In5GaSb3As3 (space group Cm) / r2SCANh (remark: doubtful: it includes the strain energy of another functional's geometry) / mixing energy relative to In$_{5}$GaAs$_{6}$ and In$_{5}$GaSb$_{6}$ in the Cm structure: 17.92 meV/atom